DFT (r2SCAN) predicts that a Zn atom (bonded to 4 O; 3.98 Å from the defect) at an O vacancy holding one H (charge -1; as H on metal; the missing O was bonded to 2 Ga and 1 Zn; nearest metals Ga at 1.4 Å, Zn at 1.5 Å, Ga at 2.1 Å, Zn at 3.1 Å and Ga at 3.3 Å) in amorphous oxide of Ga and Zn in the atomic ratio 2:1 (remark: such values missed their lab check; a learned potential made the glass; metals trap two of the electrons, and in HSE06 such forms are almost never as stable as charge +1) has a quadrupole coupling C_Q of ⁶⁷Zn of -19.9 MHz and a field-gradient asymmetry η of 0.74. DFT (r2SCAN) predicts that a Zn atom (bonded to 5 O at 1.96 to 2.42 Å) in non-crystalline In–Ga–Zn oxide with [In]:[Ga]:[Zn] = 1:3:2 (pristine, quenched model 3) (remark: such values missed their lab check; a learned potential made the glass) has a quadrupole coupling C_Q of ⁶⁷Zn of 18.6 MHz and a field-gradient asymmetry η of 0.26. HSE06 on r2SCAN geometries predicts that a Zn atom (bonded to 4 O; 2.73 Å from the defect) at interstitial H (charge +1; as a hydroxyl; nearest metals Zn at 2.5 Å, Zn at 2.5 Å, In at 2.6 Å, Zn at 2.7 Å and In at 2.7 Å) in non-crystalline In–Ga–Zn oxide with [In]:[Ga]:[Zn] = 1:1:4 (remark: such values missed their lab check; a learned potential made the glass; includes a lasting rearrangement of the glass) has a quadrupole coupling C_Q of ⁶⁷Zn of -8.6 MHz. LAK on r2SCAN geometries predicts that a Zn atom (bonded to 4 O at 1.91 to 2.14 Å) in non-crystalline In–Ga–Zn oxide with [In]:[Ga]:[Zn] = 2:1:1 (pristine, quenched model 4) (remark: such values missed their lab check; a learned potential made the glass) has a quadrupole coupling C_Q of ⁶⁷Zn of -24.4 MHz. HSE06 on r2SCAN geometries predicts that a Zn atom (bonded to 4 O and 1 H; to 5 O without the defect; 1.75 Å from the defect) at an O vacancy holding one H (charge -1; as H on metal; the missing O was bonded to 1 In, 1 Ga and 1 Zn; nearest metals In at 1.5 Å, Ga at 1.6 Å, Ga at 2.6 Å, Ga at 3.5 Å and Ga at 3.6 Å) in glassy InGaZnO4 (remark: such values missed their lab check; a learned potential made the glass; the structure isn't a minimum in HSE06; metals trap two of the electrons, and in HSE06 such forms are almost never as stable as charge +1) has a quadrupole coupling C_Q of ⁶⁷Zn of 7.3 MHz. HSE06 on r2SCAN geometries predicts that a Zn atom (bonded to 4 O; 2.47 Å from the defect) at interstitial H (charge +1; as a hydroxyl; nearest metals Zn at 2.2 Å, Zn at 2.5 Å, Zn at 2.5 Å, In at 2.7 Å and Zn at 3.1 Å) in non-crystalline In–Ga–Zn oxide with [In]:[Ga]:[Zn] = 1:1:2 (remark: such values missed their lab check; a learned potential made the glass) has a quadrupole coupling C_Q of ⁶⁷Zn of -13.2 MHz. LAK on r2SCAN geometries gives a Zn atom (bonded to 4 O at 1.93 to 2.05 Å) in amorphous oxide of In and Zn in the atomic ratio 1:3 (pristine, quenched model 4) (remark: such values missed their lab check; a learned potential made the glass) a quadrupole coupling C_Q of ⁶⁷Zn of -18.2 MHz. DFT (r2SCAN) predicts that a Zn atom (bonded to 4 O; 3.68 Å from the defect) at interstitial H (charge -1; as H on metal; nearest metals Zn at 1.6 Å, Zn at 2.7 Å, Zn at 2.8 Å, Zn at 3.0 Å and Zn at 3.2 Å) in amorphous oxide of Ga and Zn in the atomic ratio 1:5 (remark: such values missed their lab check; a learned potential made the glass; usually not the lowest form at this charge; includes a lasting rearrangement of the glass) has a quadrupole coupling C_Q of ⁶⁷Zn of 21.0 MHz and a field-gradient asymmetry η of 0.24.